First-principles data

the aqueous equilibrium [La(H2O)9]³⁺ + SO4²⁻ ⇌ [La(SO4)(H2O)7]⁺ + 2 H2O, ligand, in any protonation state: sulfate
functional: PBE0-D3(BJ)/SMD//B3LYP-D4 with 12 explicit outer waters
remark: the same calculation in ωB97M-V/SMD missed its lab check; the method's mean absolute error on like measurements is 2.2 log units
log10 of the stability constant at 25 °C: 5.7

wurtzite AlN alloyed with Sc at 16.7% of cation sites, with Sc filling contiguous (0001) planes in turn, no applied stress or strain, modeled with an Al₄₀Sc₈N₄₈ cell
functional: r2SCAN+rVV10
mean Born effective charge of Al, ⊥ c: 2.56 e
mean transverse (Born) effective charge Z*T of Al for displacement and polarization along c: 2.76 e
mean Born effective charge of Sc, ⊥ c: 3.15 e
mean transverse (Born) effective charge Z*T of Sc for displacement and polarization along c: 2.79 e
mean Born effective charge of N, ⊥ c: -2.66 e
mean transverse (Born) effective charge Z*T of N for displacement and polarization along c: -2.77 e

amorphous indium gallium zinc oxide with an atomic ratio of In:Ga:Zn = 3:1:1, Ga atom (bonded to 4 O; 3.75 Å from the defect) at an O vacancy holding two H (charge +2; as one H on metal and a hydroxyl; the missing O was bonded to 3 In and 1 Ga; nearest metals Ga at 1.7 Å, In at 2.3 Å, In at 2.6 Å, In at 2.9 Å and In at 3.3 Å)
functional: r2SCAN
remark: such values missed their lab check; a learned potential made the glass
quadrupole interaction constant C_Q of the ⁷¹Ga nucleus: 14.4 MHz
EFG asymmetry parameter η: 0.40

Ge-I, substitutional Re atom (Re_Ge), total magnetic moment 1 μB for q = 0 and 0 μB for q = -1
functional: DD-r2SCAN
remark: such values missed their lab check
Franck–Condon shift dFC in charge state 0, from the geometry of charge state -1: 0.05 eV
Huang–Rhys factor S for relaxation in charge state 0 from the geometry of charge state -1: 2.2
effective harmonic phonon energy of the q = 0 potential energy curve in the 0/-1 configuration coordinate diagram: 20 meV
Franck–Condon shift dFC in charge state -1, from the geometry of charge state 0: 0.05 eV
Huang–Rhys factor S for relaxation in charge state -1 from the geometry of charge state 0: 2.3
effective harmonic phonon energy of the q = -1 potential energy curve in the 0/-1 configuration coordinate diagram: 21 meV

amorphous In-Ga oxide (In:Ga = 3:1), metal with the most spin at an O vacancy (charge +1)
functional: HSE06 on r2SCAN geometries
remark: not checked against measurements; a learned potential made the glass; this method's Ga and In couplings were 30 to 70% too small in two measured radicals; the isotropic part lacks core polarization; such forms are almost never the stable ones; most sites may ionize in a larger cell
isotropic ¹¹⁵In hyperfine coupling (mean over 6 sites where that is In): 2655 MHz
lowest ¹¹⁵In Fermi contact hyperfine coupling over 6 sites where the metal in question is In: 1012 MHz
maximum isotropic ¹¹⁵In hyperfine coupling constant among 6 sites where that atom is In: 5926 MHz
scatter (1σ) of the isotropic ¹¹⁵In hyperfine coupling (over 6 sites where that is In): 1768 MHz

Ge dangling bond back-bonded to two Ge and one O near the HfO₂/Ge(001) interface, 0.4 Å into the Ge from interface 2, the lower (001) face of Ge against HfO2, total charge +1, reaction: Ge-H + H on an anion → bare Ge + H2
functional: HISS
remark: one path at one site in one model; the bonds that change differ from those named; may include a change elsewhere in the stack; not checked against measurements
Ea (forward): 2.62 eV

hydrogen-terminated silicon (111) with one Si-H bond per top-layer atom, etch step (*Si)3Si• + HCl(g) → (*Si)3SiCl + H(g) (the dangling bond taking Cl from HCl), supercell cross-section 1.15 nm²
functional: HSE06-D3(BJ)//r2SCAN+rVV10 with a CCSD(T) cluster correction
remark: not checked against measurements
binding energy of the reactant to the surface (negative if bound): -0.11 eV
net energy change from isolated reactants to isolated products: 0.29 eV
E(adsorbed products) − E(separated reactants): 0.30 eV
E_des of the gaseous product: -0.01 eV

the gas-phase dissociative ionization e⁻ + Ge(OEt)2 → Ge(OEt) + OEt⁺ (rearranged) + 2 e⁻
functional: PBE0-D3(BJ)//ωB97X-D3(BJ)
remark: not checked against measurements
minimum energy thermochemically required for the reaction at 0 K: 10.14 eV

Rh (space group Fm-3m), B step (close-packed, with a triangular microfacet) on the (111) surface, unreconstructed, one layer high, from the vicinal (221) surface with terraces 7.7 Å wide
functional: PBEsol
remark: such dipoles came out smaller than the few measured ones
step-edge dipole p_step per unit cell along the step (positive if the work function drops): 0.196 D

InGaZnO₄ in the amorphous state, Ga atom (neighbours O at 1.79, 1.85 and 1.86 Å; H at 1.61 Å; nearest metal Zn at 2.97 Å; 1.61 Å from the defect) at an O vacancy holding one H (charge +1; as H on metal; the missing O was bonded to 2 Ga and 1 Zn; nearest metals Ga at 1.8 Å, Zn at 2.0 Å, Ga at 2.8 Å, In at 2.9 Å and In at 3.4 Å)
functional: r2SCAN ΔSCF
remark: not checked against measurements; a learned potential made the glass; includes a lasting rearrangement of the glass; without the cell's charged background, about 0.2 eV higher per unit of positive charge
ΔEB(Ga 2p) with respect to the pristine-film Ga average: -0.10 eV

free pair of neutral silicon and rhodium atoms, lowest state identified, spin-unrestricted SCF
functional: scalar-relativistic ωB97M-V
remark: unlike r2SCAN's
number of excess majority-spin electrons at a distance of 0.7 Å: 1

orthorhombic GeAsSe (space group Pnna, orthorhombic), Sb-on-Se substitution (Sb_Se)
functional: r2SCAN+rVV10
Sb–Ge nearest-neighbour bond length for charge +1: 2.68 Å
off-centre displacement of the Sb atom at charge +1: 0.74 Å
Sb–Ge nearest-neighbour bond length for charge 0: 2.61 Å
off-centre displacement of the Sb atom at charge 0: 0.39 Å
Sb–Ge nearest-neighbour bond length for charge -1: 2.56 Å
off-centre displacement of the Sb atom at charge -1: 0.35 Å

reaction TaCpN(CO)* → TaCpN* + CO* on N-terminated ε-TaN(10-11)
functional: optB88-vdW//rev-vdW-DF2
remark: this method puts whole depositions too far uphill
reaction energy relative to isolated adsorbed species, without coadsorbate interactions: 0.07 eV

amorphous indium gallium zinc oxide with an atomic ratio of In:Ga:Zn = 2:2:1, In atom (neighbours O at 2.05, 2.11, 2.20, 2.22, 2.31 and 2.31 Å; nearest metal Ga at 2.94 Å), quenched sample no. 2, free of defects
functional: r2SCAN
remark: not checked against measurements; a learned potential made the glass
initial-state In 1s binding energy relative to the average for indium in the defect-free film: -0.43 eV

a-Al₂O₃ with OH coverage of 7.2 nm⁻², C atom (bonded to 3 H and N; C-N 1.48 Å; one of 7 alike) of intact adsorbed Mo(NMe2)4, θ = 0.90 nm⁻²
functional: HSE06 ΔSCF on r2SCAN+rVV10 geometries
remark: its lab check passed, but had no case like this; one small patch, and a learned potential made the glass; the surface is metastable, as it has a lower form; at best metastable, as a reacted form is lower
EB(C 1s) (adsorbate-free surface E_vac = 0, calibrated to one experimental line): 290.77 eV

amorphous indium gallium zinc oxide with an atomic ratio of In:Ga:Zn = 2:1:1, In atom (bonded to 5 O; 3.10 Å from the defect) at interstitial H (charge -1; as H on metal; nearest metals Ga at 1.8 Å, In at 2.0 Å, Zn at 2.5 Å, In at 3.1 Å and Ga at 3.2 Å)
functional: r2SCAN
remark: not checked against measurements; a learned potential made the glass; usually not the lowest form at this charge; without the cell's charged background, about 0.2 eV higher per unit of positive charge; with the core hole its sign may differ
initial-state In 1s binding energy relative to the average for indium in the defect-free film: -0.37 eV
initial-state ΔBE(In 1s) vs. the same atom without the defect: -0.06 eV

bare Mo(110) slab, surface Mo atom (bonded to 10 Mo, and to N of the adsorbate; 0.1 Å above the adsorbate-free surface's top heavy atom) beside reacted SiMe3(NMe2) (split into C4H12NSi (on Mo) and CH3 (on Mo)), θ = 0.89 nm⁻²
functional: r2SCAN+rVV10
remark: other products may be lower
minimum Mo–Mo bond length: 2.70 Å
Mo-Mo bond length (max): 3.21 Å
Mo(surface)-N(adsorbate) bond distance: 2.27 Å

Nb2N (space group P-31m), Cu on N's site, the lowest of the inequivalent sites
functional: r2SCAN
Cu Bader charge: -1.38 e
μ(Cu): 0.0 μ_B
V_rel: 13.1 Å³
minimum Cu-Nb distance: 2.38 Å

an adlayer of CH3C on Al-terminated RuAl(100), 1.07 nm² cell
functional: r2SCAN+rVV10//rev-vdW-DF2
remark: not checked against measurements
mean formation energy per adsorbate at 0.9 per nm², against CH₄(g) and H₂(g): 3.10 eV
mean formation energy per adsorbate at 2.8 per nm², against CH₄(g) and H₂(g): 2.97 eV
mean formation energy per adsorbate at 3.7 per nm², against CH₄(g) and H₂(g): 2.94 eV
mean formation energy per adsorbate at 4.7 per nm², against CH₄(g) and H₂(g): 2.95 eV
mean formation energy per adsorbate at 5.6 per nm², against CH₄(g) and H₂(g): 2.95 eV
mean formation energy per adsorbate at 6.5 per nm², against CH₄(g) and H₂(g): 2.99 eV

methylated amorphous SiO₂ with 2.8 Si-CH₃/nm² and 1.4 OH/nm² (model of SiOCH), reaction O-H* + Ru(EtCp)2 → O-Ru(EtCp)* + EtCpH (Ru(EtCp)2 = bis(ethylcyclopentadienyl)ruthenium) at a full inhibitor layer of 1,3-diisopropylimidazol-2-ylidene (bound by IiPr + H* → C9H17N2*; 0.7 per nm²), simulation cell cross-section 1.45 nm²
functional: r2SCAN+rVV10
remark: one patch of a glass that a learned potential made; the slab may have a lower form
q_Bader of the reacting O atom at the transition state: -1.44 e
q_Bader of the reacting H atom at the transition state: 0.39 e
q_Bader of the reacting Ru atom at the transition state: 0.82 e
q_Bader of the reacting C atom at the transition state: -0.18 e

beta-Ga₂O₃ (space group C2/m, monoclinic), vacancy–F complex (V_Ga–F_O), charge +1, spin 3/2, on the Ga site with 4 O at a mean 1.84 Å and the O site with 3 Ga at a mean 1.91 Å, about Cs symmetry, nucleus: Ga with 6 O at 1.93 to 2.07 Å, 1.99 Å from the atom with the most spin, mean of 2 alike
functional: r2SCAN on HSE06 geometries
remark: the ground state is unsure
e²qQ/h for ⁶⁹Ga: 9.88 MHz
atomic spin population (Voronoi partitioning): -0.007 electrons

hexagonal TaSi₂ (space group P6₂22, hexagonal), Li diffusion by exchange with a vacancy, substitutional on the Si site, paired with a Si vacancy, chemical potentials limited by the elemental phases or spontaneous vacancy formation, competing compounds neglected
functional: r2SCAN
remark: this method missed its lab check; a lower, disordered structure isn't counted; diffusion in real samples may be far faster
diffusion activation energy at the equilibrium vacancy concentration under Ta-rich conditions: 2.12 eV
diffusion activation energy at the equilibrium vacancy concentration under Si-rich conditions: 2.81 eV

gaseous IrO2I2, name: diiododioxoiridium
functional: PBE0-D3(BJ)//ωB97X-D3(BJ)
remark: not checked against measurements
adiabatic IE with rearrangement upon ionization: 8.81 eV
adiabatic electron affinity: 3.86 eV

reaction Zr(N(CH3)2)(Cp)* → Zr(Cp)* + N(CH3)2* on Si-terminated ZrSi2(021) (axes c < a < b)
functional: harmonic transition-state theory on r2SCAN+rVV10//rev-vdW-DF2
remark: the same calculation in rev-vdW-DF2 missed its lab check on barriers
log10 of the rate constant of the forward reaction in s⁻¹ at 200 °C: 9.9
log10 of the rate constant of the forward reaction in s⁻¹ at 300 °C: 10.5
log10 of the rate constant of the forward reaction in s⁻¹ at 400 °C: 10.9
log10 of the reverse rate coefficient in s⁻¹ per surface site at 300 °C, for unit coverages of the reacting species: 3.4

2H-AlN, Al antisite on the N site (Al_N), charge 0, spin 1, about C3v symmetry, nucleus: Al with 3 N at 1.90 Å and 1 Al at 2.29 Å, 2.29 Å from the atom with the most spin
functional: r2SCAN on HSE06 geometries
quadrupole coupling constant CQ(²⁷Al): -0.72 MHz
atomic spin population (Voronoi partitioning): -0.013 electrons

ZrCl₄/hydroxylated m-HfO₂(1̄11), OH density 2.3 nm⁻² terminal and 2.3 nm⁻² bridging, adsorbed as the whole molecule, 0.76 per square nanometre
functional: rev-vdW-DF2//r2SCAN+rVV10
remark: not checked against measurements; at best metastable, as a reacted form is lower in r2SCAN+rVV10; a bond of the surface opens
E_ads (negative for stable adsorption): -2.49 eV

CoAl (space group Pm-3m), free-standing 1.22 nm thick (111) film, 15 atomic layers, both faces Al-terminated
functional: RPBE on rescaled PBEsol geometries
DOS at EF: 0.469 states/(eV atom)

an isolated pair of neutral Pd and Sb atoms, lowest electronic state found, relative to the separate atoms
functional: scalar-relativistic MP2
remark: not checked against measurements
interatomic potential at 1.5 Å: 26.82 eV
interatomic potential at 1.6 Å: 15.94 eV
interatomic potential at 1.8 Å: 4.397 eV
interatomic potential at 2 Å: -0.103 eV
interatomic potential at 2.2 Å: -1.395 eV
interatomic potential at 2.4 Å: -1.720 eV

clean (1̄11)-oriented slab of monoclinic HfO₂, reaction Hf* + 4 CH3OH(g) → Hf vacancy holding 4 H + Hf(OCH3)4(g) at a top Hf atom (originally bonded to 6 O), 1.31 nm^2 surface supercell
functional: HSE06-D3(BJ)//r2SCAN+rVV10
remark: r2SCAN+rVV10 missed its lab check on which materials etch
energy of the overall reaction per atom removed: -0.40 eV

N on O's site in amorphous In-Ga oxide (In:Ga = 1:5), at an O site originally bonded to Ga at 1.83 Å, Ga at 1.95 Å, Ga at 1.95 Å
functional: HISS
remark: a learned potential made the glass; not checked against measurements, and a related check on crystals missed; one site in one model
ΔE for filling V_O with ½N₂ (q = 0 → -1, EF = E_CBM, negative if favorable): -0.83 eV
ΔE for filling V_O with ½N₂ (q = +2 → -1, EF = E_CBM, negative if favorable): -1.33 eV

the reaction Ru(MeCp)2(g) + 31/2 O2(g) → Ru(s) + 12 CO2(g) + 7 H2O(g)
functional: ωB97M-V with measured sublimation enthalpies
remark: this method missed its lab check
ΔHr at 298 K: -66.78 eV

gas-phase dissociative electron attachment e⁻ + SnMe2(NH2) → SnMe2⁻ + NH2
functional: ωB97M-V//ωB97X-D3(BJ)
remark: not checked against measurements
minimum energy thermochemically required for the reaction at 0 K: 1.39 eV